* La3BiTe2 in Immm: r2SCAN+rVV10 Bi 6p-band center vs. EF (occupied states) -2.45 eV, number of 5s electrons per tellurium atom in filled states 1.6, Te 5s-band center vs. EF (occupied states) -12.22 eV, number of 5p electrons per tellurium atom in filled states 4.4, Te 5p-band center vs. EF (occupied states) -3.99 eV